Simulation summary

compound & space group & system & functional & bulk modulus [GPa] \\
\hline
RbCaSbI6 & #149 & - & PBEsol & 8 \\
scandium tin nitride ScSnN2 & #123 & - & PBEsol & 166 \\
intermetallic Hf5IrIn4 & #123 & - & PET-OMat-S (machine-learned potential) & 107 \\
strontium palladium zinc germanide Sr2Pd4ZnGe3 & #115 & in the Sr2Pd4ZnSi3 lattice & PBEsol & 119 \\